Crystal	Space group	Case	Method	Remark	Result
tetragonal SrTiO3	#140	Ru_Ti defect, charge -1, spin 1/2, about C4h symmetry, nucleus: Ti with 6 O at 1.90 to 1.99 Å, 3.88 Å from the atom with the most spin, mean of 4 alike	r²SCAN on HSE06 geometries	not checked against measurements; some of the distortion may be the host's own; the sign means little, as η is near 1	⁴⁷Ti QCC 4.57 MHz
rutile TiO2	-	vanadium-on-Ti substitution, charge -1, spin 1, about D2h symmetry, nucleus: Ti with 6 O at 1.92 to 2.02 Å, 3.54 Å from the atom with the most spin, mean of 4 alike	HSE06 hybrid DFT	not checked against measurements	⁴⁷Ti QCC -14.4 MHz; η_Q 0.27